With r²SCAN, we obtain for DyCd in Pm-3m an electrical resistivity at 300 K of 36.1 μΩ·cm.
With r²SCAN, we obtain for Sm<sub>2</sub>Pd<sub>3</sub>Si<sub>5</sub> in Ibam, orthorhombic an electrical resistivity at 300 K of 28.5 μΩ·cm.
With GGA-PBEsol, we obtain for NiZn<sub>3</sub> in I4/mmm, tetragonal an electrical resistivity at 300 K of 8.6 μΩ·cm.
Calculations on Zr<sub>3</sub>Cu<sub>4</sub>Si<sub>2</sub> in P-62m, hexagonal with GGA-PBEsol yield an electrical resistivity at 300 K of 80.4 μΩ·cm.
Calculations on Zr<sub>3</sub>TaC<sub>2</sub>N<sub>2</sub> in R-3m, rhombohedral with r²SCAN yield an electrical resistivity at 300 K of 19.0 μΩ·cm.
Calculations on HfZrCN in R3m, rhombohedral with r²SCAN yield an electrical resistivity at 300 K of 11.9 μΩ·cm.
With r²SCAN, we obtain for ZrTa<sub>2</sub>N in P4/nmm, tetragonal an electrical resistivity at 300 K of 33.3 μΩ·cm.
With GGA-PBEsol, we obtain for Hf4ZrN5 in I4/m an electrical resistivity at 300 K of 12.4 μΩ·cm.
With GGA-PBEsol, we obtain for CaAg<sub>10</sub>Al<sub>2</sub> in Fmmm, orthorhombic an electrical resistivity at 300 K of 9.6 μΩ·cm.
With r²SCAN, we obtain for ThZrSb in I4/mmm, tetragonal an electrical resistivity at 300 K of 48.2 μΩ·cm.
Calculations on SmZn2 in Imma with r²SCAN yield an electrical resistivity at 300 K of 57.0 μΩ·cm.
With r²SCAN, we obtain for CaRe2Si2 in Imma an electrical resistivity at 300 K of 41.6 μΩ·cm.